DFT results

* Ag₂MgS₃SeSi [Cm]: MACE-MPA-0 (machine-learned potential) (remark: without LO-TO splitting) highest zone-center phonon 456 cm⁻¹
* NbCoGa2 [P4/mmm]: HSE06 volume 14.2 Å³ per atom
* Hg₂SeTe₂Zn [Imm2], P = 3 GPa: PBEsol volume 28.6 Å³ per atom
* GeO₆Pb₃ [R3̄]: PBEsol calculated smallest direct gap 1.133 eV